DFT results

At the DFT-r2SCAN level, hexagonal ScHfSnN (space group No. 186) shows a ρ of 8.855 g/cm^3, an average nearest-neighbour interatomic distance of 2.438 Å, a lattice constant a of 3.270 Å, a lattice parameter c of 14.42 Å and a Hf-site bond length averaged over the 3 nearest neighbours of 2.262 Å. At the DFT-r2SCAN level, monoclinic La<sub>6</sub>Sb<sub>3</sub>Se<sub>2</sub>S (space group No. 12) shows a ρ of 6.079 g/cm^3, an average nearest-neighbour interatomic distance of 3.132 Å, a lattice constant a of 14.13 Å, a cell length b of 6.329 Å, a lattice parameter c of 8.937 Å and a conventional unit-cell parameter β of 108.3 deg. At the DFT-r2SCAN level, tetragonal Ta<sub>2</sub>Au (space group No. 129) shows a ρ of 17.49 g/cm^3, an average nearest-neighbour interatomic distance of 2.827 Å, a lattice constant a of 3.358 Å, a lattice parameter c of 9.409 Å and an Au-site bond length averaged over the 14 nearest neighbours of 3.021 Å. At the DFT-r2SCAN level, monoclinic LiSc<sub>2</sub>TaO<sub>6</sub> (space group No. 14) shows a ρ of 5.637 g/cm^3, an average nearest-neighbour interatomic distance of 1.983 Å, a lattice constant a of 5.070 Å, a cell length b of 5.281 Å, a lattice parameter c of 9.461 Å and a conventional unit-cell parameter β of 119.6 deg. At the DFT-r2SCAN level, orthorhombic Pt<sub>4</sub>Ge (space group No. 65) shows a ρ of 17.59 g/cm^3, an average nearest-neighbour interatomic distance of 2.507 Å and a mean bond length at the Pt site for 2-fold coordination of 2.511 Å. According to DFT-r2SCAN, tetragonal MgPt<sub>6</sub>Sn (space group No. 123) has a ρ of 17.35 g/cm^3, an average nearest-neighbour interatomic distance of 2.785 Å, a lattice constant a of 3.973 Å, a lattice parameter c of 7.963 Å and a Sn-site bond length averaged over the 12 nearest neighbours of 2.836 Å. At the DFT-r2SCAN level, monoclinic Y<sub>3</sub>LuCo<sub>4</sub> (space group No. 8) shows a ρ of 7.146 g/cm^3, an average nearest-neighbour interatomic distance of 2.517 Å, a lattice constant a of 8.187 Å, a cell length b of 7.682 Å, a lattice parameter c of 5.407 Å and a conventional unit-cell parameter β of 112.2 deg. At the DFT-r2SCAN level, monoclinic Sr<sub>2</sub>Pb<sub>4</sub>Sb<sub>3</sub>As (space group No. 8) shows a ρ of 6.987 g/cm^3, an average nearest-neighbour interatomic distance of 3.022 Å, a lattice constant a of 19.57 Å, a cell length b of 4.523 Å, a lattice parameter c of 7.827 Å and a conventional unit-cell parameter β of 97.71 deg. In experiments on LaSe (Fm-3m), a = 6.06 Å (rock-salt). According to DFT-PBEsol, rock salt LaSe has a ρ of 6.634 g/cm^3, an average nearest-neighbour interatomic distance of 3.010 Å, a lattice constant a of 6.020 Å and a La-site bond length averaged over the 6 nearest neighbours of 3.010 Å. According to DFT-r2SCAN, Nb2N2SO (space group P-1) has a ρ of 5.899 g/cm^3, an average nearest-neighbour interatomic distance of 2.076 Å, a lattice constant a of 5.193 Å, a cell length b of 5.325 Å, a lattice parameter c of 5.449 Å and a mean bond length at the O site for 3-fold coordination of 2.138 Å. At the DFT-r2SCAN level, monoclinic LiVF<sub>6</sub> (space group No. 12) (+2.4% uniaxial strain along [001]) shows a ρ of 2.760 g/cm^3, an average nearest-neighbour interatomic distance of 1.807 Å, a minimum distance from V to its nearest neighbors of 1.779 Å and a d<sub>max</sub> from V to its first coordination shell of 1.780 Å. According to DFT-r2SCAN, La2CuO2 (space group I4/mmm) has a ρ of 5.832 g/cm^3, an average nearest-neighbour interatomic distance of 2.600 Å, a lattice constant a of 4.086 Å, a lattice parameter c of 12.73 Å and a Cu-site bond length averaged over the 22 nearest neighbours of 3.790 Å. According to DFT-PBEsol, Ca2PCl (space group R-3m) has a ρ of 2.469 g/cm^3, an average nearest-neighbour interatomic distance of 2.852 Å, a lattice constant a of 4.135 Å, a lattice parameter c of 19.97 Å and a Ca-site bond length averaged over the 6 nearest neighbours of 2.916 Å. According to DFT-r2SCAN, monoclinic Rb<sub>2</sub>KPdCl<sub>5</sub>F (space group No. 8) has a ρ of 3.113 g/cm^3, an average nearest-neighbour interatomic distance of 2.477 Å, a lattice constant a of 9.437 Å, a cell length b of 11.10 Å, a lattice parameter c of 6.756 Å and a conventional unit-cell parameter β of 129.4 deg. According to DFT-r2SCAN, CdZn3Se4 (space group P3m1) has a ρ of 5.360 g/cm^3, an average nearest-neighbour interatomic distance of 2.474 Å, a lattice constant a of 4.073 Å, a lattice parameter c of 13.47 Å and a Se-site bond length averaged over the 4 nearest neighbours of 2.507 Å. According to DFT-HSE06, TiSn3O8 (space group C222) has a ρ of 5.654 g/cm^3, an average nearest-neighbour interatomic distance of 1.994 Å, a lattice constant a of 5.532 Å, a cell length b of 10.20 Å, a lattice parameter c of 5.536 Å and a mean bond length at the Ti site for 6-fold coordination of 1.969 Å.